First-principles data

Q: What does HISS give for tetragonal C3 Nb1 Zr2 (I4/mmm)?
A: The computed band gap E_g is 0.00 eV.

Q: What does HLE16 give for Ge2Bi2S5 (P-3m1)?
A: The average high-frequency dielectric constant is 12.56 and the directionally averaged long-wavelength refractive index is 3.544.

Task: estimate the DFT (PBEsol) result for rhombohedral B1 Ga3 P4 (R3m) (+2% axial strain in the [0001] direction) (remark: without LO-TO splitting).
Answer: highest Γ-point phonon frequency 696 cm⁻¹

Task: estimate the PET-OMat-S (machine-learned potential) result for rhombohedral N2 Zr3 (R3̄m) (constrained to the Ti₃N₂ lattice) (remark: without LO-TO splitting).
Answer: highest Γ-point phonon frequency 676 cm⁻¹